compound; case; method; remark; mass-weighted lattice relaxation ΔQ between the 0 and -1 charge states [amu^½ Å]; largest atom displacement on changing charge state, 0/-1 [angstrom]
zinc blende GaAs; substitutional Pt on the Ga site, net spin 1 μB at charge 0 and 0 μB at charge -1; DD-r²SCAN; the spin is unsure; 3.66; 0.16